First-principles data

cubic Sr<sub>2</sub>AlOsO<sub>6</sub> [Fm-3m]
functional: r²SCAN
average volume per atom: 12 Å^3/atom

tetragonal KVO<sub>2</sub> [I-42d]
functional: PBE
net magnetization: 0.5 μB/atom

rhombohedral NiMnAl<sub>2</sub>O<sub>6</sub> [R3], compare: mixture
functional: RPBE
GGA-RPBE atomic volume: 9.38 Å^3/atom
energy of formation E<sub>f</sub> at the RPBE level: -1.955 eV/atom
largest magnetic moment on any atom in GGA-RPBE: 2.39 μ_B

cubic AgBiTe<sub>2</sub> [Fd-3m]
functional: r²SCAN, harmonic
r2SCAN-calculated lowest optical vibrational frequency at Γ (minus sign for imaginary modes): 27 cm^-1
max. phonon frequency at q = 0 (r2SCAN, without NAC): 119 cm^-1
minimum r2SCAN phonon frequency at cell-doubling zone-boundary points (negative if imaginary): -25 cm^-1
max. imag. phonon freq. (r2SCAN, listed as negative, 0 if none): -25 cm^-1
maximum phonon wavenumber at the r2SCAN level: 131 cm^-1